Calculated properties

- Co5CuTi4 (P4/mmm): GGA-PBEsol density of states within about 0.2 eV of the Fermi level 0.862 states/eV per atom, shear modulus (Hill average) 59.92 GPa, Young's modulus (Hill average) 163.2 GPa, elastic constant C11 246.1 GPa, elastic constant C12 203.4 GPa, elastic constant C13 139.1 GPa
- Ru5Si4Ta (P4/mmm), (101) slab, 5.7-Å-thick slab: GGA-PBEsol density of states within about 0.2 eV of the Fermi level 0.852 states/eV per atom
- Au4LaY, (101) film, t ≈ 10 Å, outermost Au atoms replaced with Pd: HSE density of states within about 0.2 eV of the Fermi level 0.412 states/eV per atom
- Pd3Ag2Sn (Cmmm), (010) surface, 18.4 Å film: HSE density of states within about 0.2 eV of the Fermi level 0.199 states/eV per atom
- Ru2Co2NiAl5 (R-3m), (11-20) surface, 6.1 Å film: GGA-PBEsol density of states within about 0.2 eV of the Fermi level 0.739 states/eV per atom
- AgCo2Ru (P3m1), (11-20) slab, 7.9-Å-thick slab: r2SCAN+rVV10 density of states within about 0.2 eV of the Fermi level 0.766 states/eV per atom, spin polarisation near the Fermi level -36.44 %, largest spin moment on one atom 2.136 μB
- Al2CoCuRu2 (P4/mmm), (101) slab, 8.3-Å-thick slab: r²SCAN density of states within about 0.2 eV of the Fermi level 0.972 states/eV per atom
- B2BaRh2 (I4/mmm), (101) slab, 11.0-Å-thick slab: HISS+SOC density of states within about 0.2 eV of the Fermi level 0.343 states/eV per atom
- CaP2Zr (R3m): r2SCAN+SOC density of states within about 0.2 eV of the Fermi level 0.148 states/eV per atom
- AsHf2NiP (P63/mmc), (10-10) slab, 6.5-Å-thick slab: HSE density of states within about 0.2 eV of the Fermi level 0.202 states/eV per atom
- AlNiTh (P-62m): HSE density of states within about 0.2 eV of the Fermi level 0.325 states/eV per atom
- CuInPdTi (F-43m), (110) slab, 8.9-Å-thick slab: LDA density of states within about 0.2 eV of the Fermi level 0.835 states/eV per atom
- Zr5Ru (P4/mmm): EV93 density of states within about 0.2 eV of the Fermi level 1.045 states/eV per atom
- HfNiRhZn (I-4m2), (100) slab, 6.0-Å-thick slab: GGA-PBEsol density of states within about 0.2 eV of the Fermi level 0.721 states/eV per atom
- MoPdSe6Zr (Cm), sheet, 2 layers thick: LDA density of states within about 0.2 eV of the Fermi level 0.291 states/eV per atom
- AlCu2Ti (Fm-3m), (110) slab, 8.4-Å-thick slab: r2SCAN+D3(BJ) density of states within about 0.2 eV of the Fermi level 0.584 states/eV per atom